Crystal & Symmetry & System & Method & Theoretical band gap E_g [eV] \\
\hline
K4Au2PBi & Amm2 & uniaxially strained by +2% along [100] & r2SCAN & 1.26 \\
Ag2HfSO6 & R3 & - & PBEsol & 0.61 \\